Simulation summary

[r2SCAN] Ba2Pt3AgSn4 (P-4m2): V/N = 24.7 Å³/atom
[r2SCAN] BiMgO₁₂P₃Ti (R3c, #161): V/N = 12.4 Å³/atom
[r2SCAN] AsGeHf₄ (P4/mcc, #124): V/N = 19.1 Å³/atom
[r2SCAN] Sr5Mg2 (C2/c): V/N = 47.1 Å³/atom